Calculations on the (100) surface of Nb3B2 [P4/mbm] with GGA-PBE yield a surface energy of 3.14 J/m². With GGA-PBE, we obtain for a CaLa2Ir3Sn3(011) slab [Amm2] a surface energy of 1.01 J/m². With r²SCAN, we obtain for a BaPd2Si(100) slab [Pmmn] a surface energy of 0.94 J/m². Calculations on a La2AlGe(001) slab [Amm2] with GGA-PBE yield a surface energy of 0.57 J/m². With r²SCAN, we obtain for a BaCuSi(210) slab [P213] a surface energy of 0.70 J/m². Calculations on a marcasite-type ruthenium diantimonide(101) slab with r²SCAN+rVV10 yield a surface energy of 1.38 J/m². Calculations on a Ta2Be(101) slab [I4/mcm] with r²SCAN yield a surface energy of 3.05 J/m². With GGA-PBE, we obtain for an AcIr2B2(010) slab [Fddd] a surface energy of 1.30 J/m².